[r2SCAN] orthorhombic NbIr (space group Pmma), (101) facet, terminated by Ir over Nb: outer atoms move out from slab middle (Ir) = -0.20 Å